DFT results

compound	space group	functional	volume [Å³ per atom]
TlIF6	R-3m	WC	18.6